DFT results

[rev-vdW-DF2] α-cristobalite SiO2(101) with 4.9 single silanols per nm², band of the Hf-Cl stretch of Cl bonded to Hf (one mode per cell) at the reacting site after the step B-O-H* + HfCl4 → B-O-HfCl3* + HCl (earlier: BCl3 binds at O-H and loses Cl as HCl, then H2O replaces the grafted group's Cl with OH, releasing HCl (twice)), 1.6 nm² cell (remark: not checked against measurements; the product may have lower forms; less sure, as it couples to atoms that were held): infrared intensity (per cell, field normal to the surface) = 0.3 km/mol